palladium silver phosphide Pd₆Ag₂P (space group Fm3̄m, #225)
functional: r2SCAN meta-GGA
volume: 16.0 Å³/atom